First-principles data

r2SCAN+rVV10 predicts that NaBiZnTe3 (sodium bismuth zinc telluride) (No. 11) has a Bader volume averaged over Na sites of 11.0 Å^3, a Bader volume averaged over Bi sites of 25.9 Å^3, a Bader volume averaged over Zn sites of 16.1 Å^3 and a Bader volume averaged over Te sites of 45.4 Å^3.

r²SCAN predicts that HfTi4N6 (Cmcm) has a Bader volume averaged over Hf sites of 10.2 Å^3, a Bader volume averaged over Ti sites of 7.5 Å^3 and a Bader volume averaged over N sites of 11.7 Å^3.

r2SCAN+rVV10 gives Cs2RbBi2Br9 (P321) a Bader volume averaged over Cs sites of 40.6 Å^3, a Bader volume averaged over Rb sites of 32.8 Å^3, a Bader volume averaged over Bi sites of 21.6 Å^3 and a Bader volume averaged over Br sites of 40.9 Å^3.

r²SCAN predicts that Sr2Au4Zn3Sn (P-4m2) has a Bader volume averaged over Sr sites of 19.3 Å^3, a Bader volume averaged over Au sites of 27.8 Å^3, a Bader volume averaged over Zn sites of 15.9 Å^3 and a Bader volume averaged over Sn sites of 23.6 Å^3.

r²SCAN predicts that intermetallic SrMn3Al9 (No. 12) has a Bader volume averaged over Sr sites of 17.4 Å^3, a Bader volume averaged over Mn sites of 18.1 Å^3 and a Bader volume averaged over Al sites of 16.0 Å^3.

r2SCAN+rVV10 gives Rb3NdBi2Se6 (C2/m) a Bader volume averaged over Rb sites of 28.5 Å^3, a Bader volume averaged over Nd sites of 20.4 Å^3, a Bader volume averaged over Bi sites of 24.1 Å^3 and a Bader volume averaged over Se sites of 38.0 Å^3.

r2SCAN+rVV10 predicts that Fr2FeSe2 (francium iron selenide) (No. 72) has a Bader volume averaged over Fr sites of 43.6 Å^3, a Bader volume averaged over Fe sites of 13.8 Å^3 and a Bader volume averaged over Se sites of 39.2 Å^3.

r²SCAN gives ScTa5C6 (scandium tantalum carbide) (No. 12) a Bader volume averaged over Sc sites of 8.3 Å^3, a Bader volume averaged over Ta sites of 10.8 Å^3 and a Bader volume averaged over C sites of 12.0 Å^3.

r²SCAN predicts that Sc7Pd2Te2 (scandium palladium telluride) (No. 44) has a Bader volume averaged over Sc sites of 14.2 Å^3, a Bader volume averaged over Pd sites of 37.1 Å^3 and a Bader volume averaged over Te sites of 37.0 Å^3.

r²SCAN predicts that Mg2VRh3 (Cmmm) has a Bader volume averaged over Mg sites of 5.1 Å^3, a Bader volume averaged over V sites of 9.4 Å^3 and a Bader volume averaged over Rh sites of 22.0 Å^3.

r2SCAN+rVV10 predicts that C7H4N4S (P21/c) has a Bader volume averaged over C sites of 10.4 Å^3, a Bader volume averaged over H sites of 5.1 Å^3, a Bader volume averaged over N sites of 15.3 Å^3 and a Bader volume averaged over S sites of 23.6 Å^3.

r²SCAN gives Na3Lu(CO3)3 (No. 40) a Bader volume averaged over Na sites of 8.0 Å^3, a Bader volume averaged over Lu sites of 11.6 Å^3, a Bader volume averaged over C sites of 3.3 Å^3 and a Bader volume averaged over O sites of 14.8 Å^3.

r2SCAN+rVV10 gives C12H26Cl2N2O2 (No. 2) a Bader volume averaged over C sites of 7.7 Å^3, a Bader volume averaged over H sites of 5.6 Å^3, a Bader volume averaged over O sites of 15.7 Å^3, a Bader volume averaged over N sites of 9.9 Å^3 and a Bader volume averaged over Cl sites of 33.1 Å^3.

r2SCAN+rVV10 predicts that Th(SO4)(TeO3) (No. 14) has a Bader volume averaged over Th sites of 16.9 Å^3, a Bader volume averaged over Te sites of 17.8 Å^3, a Bader volume averaged over S sites of 3.5 Å^3 and a Bader volume averaged over O sites of 14.1 Å^3.

r²SCAN gives NaCaTaO4 (Cmcm) a Bader volume averaged over Na sites of 9.0 Å^3, a Bader volume averaged over Ca sites of 12.1 Å^3, a Bader volume averaged over Ta sites of 12.2 Å^3 and a Bader volume averaged over O sites of 18.1 Å^3.

r²SCAN predicts that Mn4Ir2GaSi (manganese iridium gallium silicide) (No. 115) has a Bader volume averaged over Mn sites of 10.6 Å^3, a Bader volume averaged over Ir sites of 19.8 Å^3, a Bader volume averaged over Ga sites of 12.6 Å^3 and a Bader volume averaged over Si sites of 12.6 Å^3.